Computed values

C2H8IN [No. 12]
functional: r2SCAN+D3(BJ)
hole effective mass mh* harmonically averaged over directions: 1.701 m_e

Y2Si2O7 [P21/m]
functional: r²SCAN
remark: doubtful
hole effective mass mh* harmonically averaged over directions: 4.470 m_e

ZrCdAg2SSe3 [No. 38]
functional: GGA-PBEsol
hole effective mass mh* harmonically averaged over directions: 0.385 m_e

C8H6Br4 [P-1]
functional: r2SCAN+D3(BJ)
remark: doubtful
hole effective mass mh* harmonically averaged over directions: 2.278 m_e

Sr2AlNbO6 (strontium aluminum niobate) [No. 225], +2.25% biaxial strain parallel to (111), zero out-of-plane strain
functional: GGA-PBEsol
remark: doubtful: the result may have an error that comes from the set-up or the analysis
hole effective mass mh* harmonically averaged over directions: 1.240 m_e

C4H4Cl2HgN2O [No. 14], external pressure of 6 GPa
functional: SCAN+rVV10
hole effective mass mh* harmonically averaged over directions: 4.515 m_e

SnHgSeTe [No. 186]
functional: LDA
remark: doubtful: the gap is so narrow that the bands may be inverted
hole effective mass mh* harmonically averaged over directions: 0.303 m_e

S (sulfur) [No. 148], external pressure of 1.5 GPa
functional: r2SCAN+D3(BJ)
hole effective mass mh* harmonically averaged over directions: 2.042 m_e